{"formula": "3C-SiC", "sg": "#216", "case": "carbon-site iron, neutral, Fe relaxed off the site, like an interstitial beside a vacancy, 1e20 defects/cm³", "xc": "PBEsol (partly with r²SCAN force constants) + T-matrix and Boltzmann transport", "remark": "the same calculation in r2SCAN missed its lab check; may not be converged in the phonon mesh; from a small supercell, whose images affect the defect strongly; rough, as a distortion around the defect is nearly unstable", "phonon thermal conductivity at 300 K with mean free paths limited to 20 nm by boundary scattering [W m-1 K-1]": 26.3, "phonon thermal conductivity at 300 K with mean free paths limited to 100 nm by boundary scattering [W m-1 K-1]": 52.2, "phonon thermal conductivity at 300 K with mean free paths limited to 1000 nm by boundary scattering [W m-1 K-1]": 82.6}